With LDA, we obtain for Bi2Se2ICl in Pmn21 (remark: doubtful: it includes the strain energy of another functional's geometry) an E_f of -0.61 eV per atom.
Calculations on Sn3Cu2Ag in R-3c with r2SCAN-L (remark: doubtful: it includes the strain energy of another functional's geometry) yield an E_f of 0.08 eV per atom.
Calculations on Ti4CoCu3 in I4mm with r2SCAN+rVV10 yield an E_f of -0.10 eV per atom.
With r2SCAN, we obtain for Zr5Ag in P4/mmm an E_f of -0.02 eV per atom.